Relaxed structures from a DFT study of these cases:
- MoCl5 adsorbed on a full inhibitor layer of butanal (bound by butanal → C4H7O* + ½ H2; 5.4 per nm²) on bare Pt(111)
- the reaction MoCl5 → MoCl4* + Cl* at a full inhibitor layer of butanal (bound by butanal → C4H7O* + ½ H2; 5.4 per nm²) on bare Pt(111)
- the reaction [C4H7O]* + MoCl5 → Cl* + [C4H7O]MoCl4* at a full inhibitor layer of butanal (bound by butanal → C4H7O* + ½ H2; 5.4 per nm²) on bare Pt(111)
- MoCl5 adsorbed on a full inhibitor layer of butanal (bound by butanal → C4H7O* + ½ H2; 5.4 per nm²), less one molecule per cell, on bare Pt(111)

They can include metastable forms and reference structures, such as a clean host or a free molecule. Learned potentials proposed many of the starting structures, and made any amorphous part.

A slab (C36H63O9Pt100), relaxed in r2SCAN+rVV10 with the first 50 atoms held:
208
Lattice="13.878 0 0 -6.939 12.0187 0 0 0 27.5" pbc="T T F"
Pt 0 1.602 6
Pt 2.776 1.602 6
Pt 5.551 1.602 6
Pt 8.327 1.602 6
Pt 11.102 1.602 6
Pt -1.388 4.006 6
Pt 1.388 4.006 6
Pt 4.163 4.006 6
Pt 6.939 4.006 6
Pt 9.715 4.006 6
Pt -2.776 6.41 6
Pt 0 6.41 6
Pt 2.776 6.41 6
Pt 5.551 6.41 6
Pt 8.327 6.41 6
Pt -4.163 8.814 6
Pt -1.388 8.814 6
Pt 1.388 8.814 6
Pt 4.163 8.814 6
Pt 6.939 8.814 6
Pt -5.551 11.217 6
Pt -2.776 11.217 6
Pt 0 11.217 6
Pt 2.776 11.217 6
Pt 5.551 11.217 6
Pt 1.388 0.801 8.266
Pt 4.163 0.801 8.266
Pt 6.939 0.801 8.266
Pt 9.715 0.801 8.266
Pt 12.49 0.801 8.266
Pt 0 3.205 8.266
Pt 2.776 3.205 8.266
Pt 5.551 3.205 8.266
Pt 8.327 3.205 8.266
Pt 11.102 3.205 8.266
Pt -1.388 5.609 8.266
Pt 1.388 5.609 8.266
Pt 4.163 5.609 8.266
Pt 6.939 5.609 8.266
Pt 9.715 5.609 8.266
Pt -2.776 8.012 8.266
Pt 0 8.012 8.266
Pt 2.776 8.012 8.266
Pt 5.551 8.012 8.266
Pt 8.327 8.012 8.266
Pt -4.163 10.416 8.266
Pt -1.388 10.416 8.266
Pt 1.388 10.416 8.266
Pt 4.163 10.416 8.266
Pt 6.939 10.416 8.266
Pt 2.795 0.009 10.506
Pt 5.571 0.002 10.535
Pt 8.374 0.007 10.481
Pt 11.153 0.004 10.535
Pt -1.368 2.377 10.509
Pt 1.43 2.427 10.51
Pt 4.229 2.412 10.523
Pt 6.977 2.403 10.505
Pt 0.054 4.795 10.514
Pt 2.803 4.824 10.531
Pt 5.589 4.842 10.519
Pt 8.39 4.782 10.523
Pt 11.116 4.765 10.493
Pt -4.14 7.229 10.494
Pt -1.337 7.203 10.476
Pt 1.461 7.234 10.541
Pt 6.959 7.192 10.528
Pt -2.737 9.622 10.515
Pt 0.06 9.581 10.537
Pt 5.578 9.594 10.511
Pt 9.74 2.384 10.636
Pt 4.233 7.235 10.631
Pt -5.489 9.623 10.568
Pt 2.826 9.579 10.584
Pt -6.891 11.981 10.569
Pt -1.295 4.035 12.74
Pt -2.667 6.371 12.691
Pt 0.107 11.213 12.728
Pt 2.826 11.224 12.738
Pt 0.106 1.649 12.769
Pt 2.873 1.669 12.751
Pt 4.235 4.034 12.766
Pt 7.022 4.049 12.759
Pt 0.09 6.418 12.752
Pt 2.854 6.43 12.811
Pt 8.399 6.399 12.756
Pt -1.279 8.826 12.783
Pt 7.078 8.795 12.751
Pt 5.724 11.226 12.802
Pt -2.642 11.269 12.798
Pt 8.46 1.649 12.86
Pt 5.653 1.65 12.902
Pt -4.04 8.744 12.9
Pt 11.225 1.6 12.976
Pt 1.477 4.026 13.008
Pt 9.803 4.05 13.045
Pt -5.385 11.24 12.965
Pt 5.625 6.392 13.077
Pt 1.47 8.818 13.083
Pt 4.289 8.864 13.061
C 6.304 1.602 14.725
C -3.381 8.542 14.731
C 4.763 9.585 14.807
C -4.703 11.453 14.784
O 7.526 1.525 14.928
C 11.703 1.542 14.883
O 5.344 10.689 14.855
C 1.418 3.809 14.986
C 10.161 4.315 14.972
C 5.749 6.218 15.044
O -2.173 8.609 14.952
C 1.263 8.749 15.049
O -3.487 11.336 14.974
H -0.272 5.117 15.102
O 12.843 1.752 15.236
H -0.326 10.178 15.157
O 11.302 4.374 15.368
H 4.526 4.534 15.426
H 3.66 6.032 15.379
O 2.06 2.949 15.535
H 8.3 5.168 15.516
H 0.643 0.54 15.574
H 9.735 1.812 15.632
H 4.44 2.161 15.583
O 6.71 6.635 15.646
H 8.623 8.912 15.639
H 10.308 0.182 15.653
C 0.566 4.808 15.733
H 9.163 7.283 15.726
O 1.704 7.82 15.683
H 1.22 10.76 15.708
C 4.579 5.576 15.772
H 1.2 5.699 15.824
C -4.361 8.315 15.845
C 0.547 9.892 15.752
C 10.614 1.213 15.873
C 5.353 1.637 15.882
H 8.449 3.483 15.897
C 8.995 4.433 15.928
C -5.632 11.762 15.918
H 5.044 0.595 16.032
H 3.886 8.042 15.991
H 7.583 10.896 16.043
C 4.54 8.898 16.122
H 5.533 8.528 16.409
H 6.251 3.261 16.938
H -0.635 3.515 16.933
H 3.032 10.217 16.896
H 2.658 0.985 17.005
C 5.974 2.223 17.142
C 0.061 4.34 17.091
H -0.476 8.638 17.145
C 1.996 0.144 17.215
H -1.433 5.895 17.195
C -3.8 8.573 17.237
H -3.28 9.534 17.236
C 0.147 9.536 17.179
C 4.008 9.833 17.206
C 11.041 1.386 17.323
C 9.438 4.8 17.343
C 4.655 5.671 17.293
H 9.957 5.762 17.308
H 4.674 10.694 17.289
H -1.515 10.914 17.287
H 6.906 1.698 17.361
H 11.879 0.72 17.54
H 11.427 2.4 17.457
H -3.041 7.822 17.473
H 2.918 4.423 17.602
H 2.571 6.147 17.629
H 5.01 6.662 17.581
H -4.315 11.348 17.584
H 0.888 3.951 17.689
H 10.182 4.081 17.691
H 5.399 4.968 17.67
C -0.629 5.489 17.814
H 1.037 9.275 17.759
C -0.609 10.672 17.848
H 0.368 1.385 17.904
C 3.302 5.391 17.926
H 0.001 11.576 17.904
H 7.507 5.559 17.963
H 0.074 6.299 18.023
H 9.07 1.84 18.095
H 4.082 2.642 18.118
H 8.243 9.36 18.076
H 9.477 0.126 18.153
C 0.971 0.549 18.265
C 9.884 1.133 18.278
C 5.032 2.149 18.334
C 8.276 4.873 18.322
H 8.429 7.621 18.279
C -4.908 8.569 18.281
H 7.812 3.894 18.461
H 3.219 8.267 18.481
C 3.881 9.132 18.549
H -6.647 11.742 18.498
H 4.813 1.11 18.592
H -1.063 5.162 18.762
H 4.855 8.782 18.902
H -0.908 10.406 18.865
H 3.363 5.386 19.016
H 1.456 0.855 19.195
H 5.468 2.631 19.212
H 10.193 1.243 19.319
H 8.614 5.22 19.301
H -4.512 8.732 19.284
H 3.476 9.808 19.305

A slab (C36H63O9Pt100), relaxed in r2SCAN+rVV10 with the first 50 atoms held:
208
Lattice="13.878 0 0 -6.939 12.0187 0 0 0 27.5" pbc="T T F"
Pt 0 1.602 6
Pt 2.776 1.602 6
Pt 5.551 1.602 6
Pt 8.327 1.602 6
Pt 11.102 1.602 6
Pt -1.388 4.006 6
Pt 1.388 4.006 6
Pt 4.163 4.006 6
Pt 6.939 4.006 6
Pt 9.715 4.006 6
Pt -2.776 6.41 6
Pt 0 6.41 6
Pt 2.776 6.41 6
Pt 5.551 6.41 6
Pt 8.327 6.41 6
Pt -4.163 8.814 6
Pt -1.388 8.814 6
Pt 1.388 8.814 6
Pt 4.163 8.814 6
Pt 6.939 8.814 6
Pt -5.551 11.217 6
Pt -2.776 11.217 6
Pt 0 11.217 6
Pt 2.776 11.217 6
Pt 5.551 11.217 6
Pt 1.388 0.801 8.266
Pt 4.163 0.801 8.266
Pt 6.939 0.801 8.266
Pt 9.715 0.801 8.266
Pt 12.49 0.801 8.266
Pt 0 3.205 8.266
Pt 2.776 3.205 8.266
Pt 5.551 3.205 8.266
Pt 8.327 3.205 8.266
Pt 11.102 3.205 8.266
Pt -1.388 5.609 8.266
Pt 1.388 5.609 8.266
Pt 4.163 5.609 8.266
Pt 6.939 5.609 8.266
Pt 9.715 5.609 8.266
Pt -2.776 8.012 8.266
Pt 0 8.012 8.266
Pt 2.776 8.012 8.266
Pt 5.551 8.012 8.266
Pt 8.327 8.012 8.266
Pt -4.163 10.416 8.266
Pt -1.388 10.416 8.266
Pt 1.388 10.416 8.266
Pt 4.163 10.416 8.266
Pt 6.939 10.416 8.266
Pt 5.582 -0.001 10.529
Pt 8.38 0 10.484
Pt 1.425 2.407 10.487
Pt 4.236 2.405 10.517
Pt 6.975 2.394 10.5
Pt 12.507 2.358 10.541
Pt -2.756 4.771 10.481
Pt 0.049 4.792 10.508
Pt 2.795 4.811 10.533
Pt 5.573 4.843 10.513
Pt 8.382 4.783 10.505
Pt -4.13 7.229 10.503
Pt -1.352 7.195 10.504
Pt 1.454 7.224 10.534
Pt 6.949 7.204 10.502
Pt -2.738 9.62 10.515
Pt 0.055 9.574 10.538
Pt 5.574 9.608 10.514
Pt -4.149 12.015 10.507
Pt 11.152 0.002 10.554
Pt 9.748 2.383 10.631
Pt 4.226 7.237 10.632
Pt -5.496 9.634 10.562
Pt 2.823 9.576 10.583
Pt -6.904 12.006 10.624
Pt 2.9 1.631 12.72
Pt -1.32 3.995 12.727
Pt 6.996 4.035 12.73
Pt -2.644 6.35 12.75
Pt 8.37 6.415 12.715
Pt 7.079 8.799 12.739
Pt 0.109 11.195 12.736
Pt 0.118 1.598 12.84
Pt 8.437 1.637 12.843
Pt 4.223 4.019 12.774
Pt 0.091 6.404 12.764
Pt 2.86 6.412 12.811
Pt -1.282 8.827 12.798
Pt 2.831 11.205 12.75
Pt 5.718 11.214 12.846
Pt -2.639 11.252 12.786
Pt 5.641 1.639 12.923
Pt 1.458 4.025 12.915
Pt -4.035 8.745 12.905
Pt 11.179 1.592 13.048
Pt 9.769 4.056 12.976
Pt 5.619 6.394 13.034
Pt -5.378 11.214 12.994
Pt 1.472 8.788 13.05
Pt 4.284 8.846 13.065
C 6.321 1.576 14.738
C 1.052 3.469 14.729
C -3.388 8.612 14.749
C 9.913 4.745 14.815
C 4.759 9.536 14.823
C -4.777 11.445 14.835
O 7.552 1.523 14.894
O 0.543 2.349 14.884
O 5.414 10.6 14.87
C 11.23 1.693 15.017
O -3.191 5.666 15.04
C 5.932 6.192 14.971
C 1.317 8.55 15.005
O -2.179 8.665 14.961
O -3.577 11.344 15.086
H -0.176 10.068 15.229
H 4.707 4.503 15.321
H 3.385 11.776 15.305
H 0.311 0.215 15.544
H 8.007 4.207 15.475
O 6.932 6.626 15.496
O 1.732 7.555 15.548
O 11.821 2.593 15.559
H 3.922 6.016 15.614
H 8.619 9.02 15.648
H 2.046 5.072 15.723
H -0.32 5.72 15.695
C 10.419 0.705 15.84
H 4.656 2.313 15.816
C 4.866 5.486 15.789
H 9.161 7.394 15.769
C 0.662 9.664 15.805
H 4.906 0.602 15.924
H 9.406 1.121 15.852
C 9.022 4.166 15.888
C 1.299 4.313 15.942
C -4.37 8.425 15.867
H 1.393 10.483 15.86
C -5.755 11.727 15.948
C 5.44 1.56 15.954
H 9.251 3.102 15.959
H 4.024 7.939 16.05
C 4.373 8.961 16.16
H -6.115 10.751 16.294
C 0.002 4.974 16.432
H -0.782 4.221 16.483
H 3.491 9.541 16.466
H 2.354 1.35 16.675
H 1.668 3.639 16.724
H -0.452 8.325 17.025
H 6.283 8.414 16.968
C 1.813 0.496 17.095
H 8.804 5.891 17.141
C 5.463 9.089 17.226
C 0.206 9.184 17.177
H -3.302 9.675 17.24
H 5.871 10.101 17.204
C 10.941 0.543 17.264
H 7.006 0.982 17.285
C 6.21 1.729 17.259
H 6.715 2.699 17.259
C 9.093 4.844 17.252
C 5.207 5.386 17.272
C -3.792 8.699 17.25
H -1.32 10.701 17.333
H 4.887 11.922 17.251
H 5.986 4.633 17.412
H -2.661 5.226 17.362
H -3.011 7.962 17.459
H 11.275 1.517 17.628
H 0.033 1.625 17.572
H 5.648 6.328 17.601
H -4.378 11.896 17.599
H 0.997 6.384 17.74
H 1.065 8.816 17.747
H 3.527 4.118 17.808
C 0.219 5.622 17.792
H 8.319 4.385 17.877
C 10.441 4.735 17.947
C -0.526 10.268 17.947
H 2.552 11.042 17.851
H 3.227 5.833 18.026
C 0.761 0.984 18.077
H 10.737 3.691 18.078
C 3.99 5.057 18.121
H -0.695 6.104 18.143
H 8.282 9.464 18.186
H 0.148 11.073 18.242
C 2.943 12.001 18.202
H 9.036 0.67 18.282
H 8.477 7.72 18.345
C -4.86 8.669 18.336
H 0.214 0.148 18.524
H 4.852 0.602 18.515
C 5.321 1.588 18.484
H 4.524 2.333 18.489
H 0.51 4.876 18.538
C 4.932 8.784 18.621
H 4.423 7.819 18.656
H 1.214 1.556 18.891
H 10.406 5.203 18.934
H 4.219 9.546 18.942
H -0.985 9.87 18.854
H 4.252 4.965 19.177
H 3.342 11.846 19.207
H -4.417 8.812 19.324
H 5.746 8.756 19.349
H 5.897 1.711 19.403

A slab (C36Cl5H63MoO9Pt100, net moment 2.4 μB), relaxed in r2SCAN+rVV10 with the first 50 atoms held:
214
Lattice="13.878 0 0 -6.939 12.0187 0 0 0 30" pbc="T T F"
Pt 0 1.602 6
Pt 2.776 1.602 6
Pt 5.551 1.602 6
Pt 8.327 1.602 6
Pt 11.102 1.602 6
Pt -1.388 4.006 6
Pt 1.388 4.006 6
Pt 4.163 4.006 6
Pt 6.939 4.006 6
Pt 9.715 4.006 6
Pt -2.776 6.41 6
Pt 0 6.41 6
Pt 2.776 6.41 6
Pt 5.551 6.41 6
Pt 8.327 6.41 6
Pt -4.163 8.814 6
Pt -1.388 8.814 6
Pt 1.388 8.814 6
Pt 4.163 8.814 6
Pt 6.939 8.814 6
Pt -5.551 11.217 6
Pt -2.776 11.217 6
Pt 0 11.217 6
Pt 2.776 11.217 6
Pt 5.551 11.217 6
Pt 1.388 0.801 8.266
Pt 4.163 0.801 8.266
Pt 6.939 0.801 8.266
Pt 9.715 0.801 8.266
Pt 12.49 0.801 8.266
Pt 0 3.205 8.266
Pt 2.776 3.205 8.266
Pt 5.551 3.205 8.266
Pt 8.327 3.205 8.266
Pt 11.102 3.205 8.266
Pt -1.388 5.609 8.266
Pt 1.388 5.609 8.266
Pt 4.163 5.609 8.266
Pt 6.939 5.609 8.266
Pt 9.715 5.609 8.266
Pt -2.776 8.012 8.266
Pt 0 8.012 8.266
Pt 2.776 8.012 8.266
Pt 5.551 8.012 8.266
Pt 8.327 8.012 8.266
Pt -4.163 10.416 8.266
Pt -1.388 10.416 8.266
Pt 1.388 10.416 8.266
Pt 4.163 10.416 8.266
Pt 6.939 10.416 8.266
Pt 2.791 0.024 10.5
Pt 8.352 0.019 10.477
Pt -1.344 2.371 10.482
Pt 1.458 2.449 10.497
Pt 4.226 2.438 10.543
Pt 6.933 2.391 10.546
Pt -2.738 4.771 10.486
Pt 0.041 4.781 10.547
Pt 5.569 4.841 10.538
Pt 8.366 4.765 10.495
Pt -4.13 7.247 10.487
Pt -1.367 7.215 10.501
Pt 1.439 7.232 10.497
Pt 6.945 7.201 10.484
Pt 5.571 9.59 10.511
Pt -2.748 9.654 10.518
Pt -6.902 11.974 10.533
Pt 5.559 0.023 10.568
Pt 11.133 0.015 10.563
Pt 9.765 2.419 10.587
Pt 2.789 4.852 10.614
Pt 4.195 7.236 10.634
Pt -5.52 9.621 10.592
Pt 0.041 9.601 10.567
Pt 2.812 9.621 10.581
Pt 0.159 1.605 12.704
Pt -2.625 6.378 12.689
Pt 0.092 6.406 12.734
Pt 8.392 6.398 12.666
Pt 2.89 1.697 12.751
Pt 8.388 1.673 12.769
Pt -1.206 3.986 12.77
Pt 6.994 4.034 12.801
Pt 4.248 4.051 12.85
Pt 7.125 8.797 12.81
Pt -1.291 8.884 12.811
Pt 5.742 11.247 12.783
Pt -2.658 11.335 12.83
Pt 0.058 11.275 12.78
Pt 2.799 11.294 12.772
Pt 11.222 1.653 12.935
Pt 2.862 6.427 12.899
Pt -4.034 8.781 12.892
Pt 1.462 8.783 12.941
Pt 9.742 4.07 12.964
Pt 5.633 6.429 12.962
Pt 4.276 8.934 12.992
Pt -5.39 11.257 12.95
Pt 1.493 4.018 13.128
Pt 5.668 1.683 13.151
C 11.72 2.189 14.742
C 10.125 4.882 14.705
O -2.99 5.868 14.707
C -3.39 8.64 14.731
O -1.577 3.285 14.843
C 6.165 6.816 14.791
C 1.591 8.091 14.762
C 4.709 9.638 14.775
O 5.394 10.681 14.785
C -4.77 11.481 14.786
O -2.174 8.686 14.905
O 2.346 7.122 14.956
O 6.745 7.883 15.002
O -3.552 11.433 14.976
Cl 2.144 11.588 14.973
C 5.691 1.665 15.096
C 1.285 3.642 15.075
H -0.11 9.116 15.437
H 3.642 1.879 15.515
O 1.597 2.549 15.479
H 4.506 3.376 15.497
H 6.166 4.87 15.616
H 0.539 0.463 15.664
H -0.326 4.829 15.72
H 9.107 7.434 15.702
H -5.194 9.094 15.727
H 11.754 0.389 15.834
O 6.582 1.105 15.77
C 4.576 2.337 15.846
H 1.216 5.633 15.763
C 5.873 5.876 15.94
C -4.343 8.429 15.871
C 0.811 8.725 15.863
C -5.717 11.673 15.94
C 11.44 1.422 15.996
C 9.636 4.423 16.043
H 8.547 4.548 16.041
C 0.72 4.699 16.009
H 4.778 5.84 16.035
H 7.529 10.78 15.99
H 10.351 1.353 16.094
H 9.764 3.344 16.113
H 4.262 8.036 16.133
C 4.33 9.122 16.139
H 1.362 9.628 16.14
H 3.312 9.489 16.307
H -0.011 6.98 16.782
H -2.467 5.164 16.961
H 10.085 6.26 16.987
H 6.275 9.347 17.001
H 2.525 0.848 17.115
H -0.721 2.065 17.092
C 10.336 5.219 17.15
H 7.631 6.128 17.131
C 0.526 7.875 17.093
C 12.071 2.051 17.225
C 6.557 6.298 17.236
C 5.253 9.657 17.234
H 5.25 10.747 17.19
C -4.983 11.947 17.247
C 4.782 2.221 17.345
H 11.764 3.094 17.26
C -3.728 8.594 17.252
H -3.297 9.586 17.304
Cl -1.35 10.741 17.263
H 2.482 6.954 17.398
H 6.444 7.373 17.358
H -2.878 7.917 17.372
H -4.245 11.165 17.416
C 0.893 4.341 17.495
H 4.716 1.148 17.594
H 5.779 2.619 17.576
H 0.965 3.257 17.579
Mo 6.926 0.574 17.746
H -0.177 8.459 17.693
H 1.858 4.73 17.817
C 1.745 7.549 17.942
Cl 8.193 2.539 18.032
H 3.755 4 17.971
Cl 1.819 11.301 18.136
H 2.806 2.53 18.181
C 3.807 2.948 18.246
H 8.272 9.065 18.227
H 2.227 8.472 18.262
H 0.407 0.935 18.391
H -1.097 4.257 18.37
H 6.223 4.516 18.44
H -0.418 5.875 18.378
C -4.733 8.424 18.381
C 1.049 0.057 18.457
H 11.96 0.314 18.538
C 11.681 1.369 18.525
C -0.174 4.819 18.476
C 6.044 5.59 18.478
H 8.788 7.399 18.474
C 10.064 4.891 18.608
H 4.973 5.762 18.614
C 4.871 9.207 18.636
H 7.341 11.203 18.573
H 10.604 1.426 18.685
H 4.747 8.125 18.7
H 1.465 7 18.842
H 10.374 3.885 18.884
H 9.008 4.982 18.863
H 3.939 9.67 18.961
H 10.621 5.598 19.229
H 4.142 2.884 19.283
H -4.281 8.707 19.333
H 1.644 0.148 19.368
H 12.177 1.848 19.373
H 6.551 5.971 19.367
H 5.646 9.494 19.351
H 0.18 4.661 19.498
Cl 6.133 0.724 19.877

A slab (C36Cl5H63MoO9Pt100, net moment 2.4 μB), relaxed in r2SCAN+rVV10 with the first 50 atoms held:
214
Lattice="13.878 0 0 -6.939 12.0187 0 0 0 30" pbc="T T F"
Pt 0 1.602 6
Pt 2.776 1.602 6
Pt 5.551 1.602 6
Pt 8.327 1.602 6
Pt 11.102 1.602 6
Pt -1.388 4.006 6
Pt 1.388 4.006 6
Pt 4.163 4.006 6
Pt 6.939 4.006 6
Pt 9.715 4.006 6
Pt -2.776 6.41 6
Pt 0 6.41 6
Pt 2.776 6.41 6
Pt 5.551 6.41 6
Pt 8.327 6.41 6
Pt -4.163 8.814 6
Pt -1.388 8.814 6
Pt 1.388 8.814 6
Pt 4.163 8.814 6
Pt 6.939 8.814 6
Pt -5.551 11.217 6
Pt -2.776 11.217 6
Pt 0 11.217 6
Pt 2.776 11.217 6
Pt 5.551 11.217 6
Pt 1.388 0.801 8.266
Pt 4.163 0.801 8.266
Pt 6.939 0.801 8.266
Pt 9.715 0.801 8.266
Pt 12.49 0.801 8.266
Pt 0 3.205 8.266
Pt 2.776 3.205 8.266
Pt 5.551 3.205 8.266
Pt 8.327 3.205 8.266
Pt 11.102 3.205 8.266
Pt -1.388 5.609 8.266
Pt 1.388 5.609 8.266
Pt 4.163 5.609 8.266
Pt 6.939 5.609 8.266
Pt 9.715 5.609 8.266
Pt -2.776 8.012 8.266
Pt 0 8.012 8.266
Pt 2.776 8.012 8.266
Pt 5.551 8.012 8.266
Pt 8.327 8.012 8.266
Pt -4.163 10.416 8.266
Pt -1.388 10.416 8.266
Pt 1.388 10.416 8.266
Pt 4.163 10.416 8.266
Pt 6.939 10.416 8.266
Pt 2.796 0.013 10.495
Pt 8.356 0.024 10.486
Pt -1.363 2.375 10.481
Pt 1.449 2.436 10.482
Pt 4.229 2.424 10.53
Pt -2.741 4.787 10.485
Pt 0.05 4.789 10.516
Pt 5.581 4.843 10.543
Pt 8.368 4.77 10.513
Pt -1.359 7.233 10.486
Pt 1.448 7.236 10.494
Pt 6.953 7.204 10.488
Pt -4.13 7.252 10.489
Pt 5.566 9.592 10.509
Pt -2.739 9.661 10.511
Pt 6.958 11.975 10.53
Pt 5.604 0.009 10.605
Pt 11.107 0.01 10.563
Pt 6.921 2.397 10.571
Pt 9.757 2.436 10.586
Pt 2.8 4.84 10.585
Pt 4.205 7.228 10.629
Pt -5.524 9.627 10.589
Pt 0.052 9.605 10.59
Pt 2.8 9.611 10.589
Pt 0.117 1.619 12.691
Pt 2.877 1.702 12.724
Pt -1.235 4 12.75
Pt -2.609 6.423 12.682
Pt 0.091 6.39 12.705
Pt 8.402 6.429 12.684
Pt 8.399 1.744 12.774
Pt 4.256 4.061 12.828
Pt 7.007 4.056 12.823
Pt 7.116 8.824 12.812
Pt -1.276 8.931 12.809
Pt 5.73 11.262 12.79
Pt -2.694 11.353 12.829
Pt 0.038 11.358 12.834
Pt 2.844 11.369 12.775
Pt 2.902 6.424 12.874
Pt -4.038 8.817 12.87
Pt 11.205 1.694 12.955
Pt 1.479 4.027 13.034
Pt 9.784 4.139 13.012
Pt 5.658 6.451 12.985
Pt 1.457 8.726 12.991
Pt 4.244 8.947 12.959
Pt -5.417 11.282 12.959
Pt 5.626 1.708 13.218
C 10.232 4.978 14.733
O -2.864 5.947 14.733
C -3.362 8.715 14.687
C 4.624 9.655 14.738
C 11.598 2.126 14.82
C 6.192 6.887 14.806
C 1.531 7.889 14.762
O -2.141 8.814 14.848
O 5.336 10.679 14.79
Cl 1.524 11.361 14.79
C -4.867 11.503 14.827
C 1.243 3.566 14.944
O 2.35 6.967 14.933
O -1.616 3.138 15.034
O 6.736 7.979 14.996
C 5.378 1.586 15.144
O -3.662 11.484 15.06
O 1.424 2.413 15.272
H 4.506 3.535 15.331
H 3.442 2.174 15.536
H 0.33 0.369 15.642
H 0.234 5.357 15.552
H -0.307 7.66 15.637
H 11.282 0.251 15.737
H 6.276 4.953 15.664
H 9.234 7.463 15.736
H -5.151 9.106 15.739
C 4.435 2.55 15.807
H 0.27 9.287 15.776
O 5.89 0.712 15.88
H 9.966 1.367 15.907
C 0.591 8.25 15.875
C -4.264 8.485 15.856
C -5.871 11.641 15.946
C 11.061 1.296 15.955
C 0.886 4.599 15.996
H 8.634 4.732 16.035
C 5.952 5.956 15.973
H 4.039 8.065 16.045
H 7.45 10.698 15.984
H 9.768 3.451 16.084
C 9.712 4.534 16.052
H 4.86 5.884 16.087
C 4.135 9.15 16.063
H 3.111 9.542 16.142
H 1.835 5.106 16.204
Cl 7.914 2.375 17.013
H -0.764 3.788 17.051
H 7.718 6.368 17.11
H 6.016 9.326 17.066
H 2.222 0.92 17.189
C 0.289 3.954 17.249
H -2.396 5.011 17.158
C 10.406 5.191 17.241
H -3.589 6.269 17.159
C -3.566 8.714 17.183
C 4.983 9.642 17.232
H -3.121 9.707 17.165
H 5.005 10.732 17.223
H 12.695 1.605 17.28
C 11.613 1.74 17.304
C 4.592 2.613 17.314
C 6.636 6.419 17.256
H 1.453 6.912 17.328
C 1.055 7.927 17.291
H -2.721 8.029 17.27
C -5.201 11.963 17.277
H 11.455 2.813 17.404
H 0.72 2.958 17.355
H 6.415 7.473 17.414
H -4.395 11.252 17.446
H 5.578 3.016 17.546
H 3.515 4.453 17.64
H 1.872 8.592 17.571
H 4.47 1.585 17.718
Mo 6.465 0.713 17.877
H 2.564 2.998 17.947
C 3.552 3.439 18.044
H -0.899 7.394 18.051
Cl 1.2 11.22 18.061
H -0.507 9.098 18.236
C -0.09 8.093 18.276
H 8.493 9.196 18.264
H 6.534 4.58 18.42
C -4.493 8.575 18.38
H 0.088 0.758 18.454
C 11.016 1.055 18.523
C 6.244 5.629 18.493
H 9.051 7.545 18.525
H 7.171 11.026 18.538
C -6.136 11.955 18.477
H 4.197 11.991 18.501
H 9.951 1.264 18.608
C 0.44 4.719 18.553
C 9.891 4.729 18.596
H -0.158 5.627 18.565
H 4.389 8.048 18.586
C 4.478 9.138 18.575
H 10.024 3.659 18.749
H 8.824 4.929 18.707
H 5.167 5.678 18.669
H 1.475 4.999 18.759
H 3.497 9.555 18.813
Cl -2.085 11.25 18.758
H 3.799 3.506 19.105
H 0.24 7.909 19.3
H -3.985 8.895 19.292
H 1.383 0.027 19.398
H 11.507 1.421 19.428
H 0.098 4.096 19.383
H 10.417 5.257 19.395
H 6.736 6.04 19.377
H 5.161 9.423 19.378
Cl 6.512 1.821 19.879
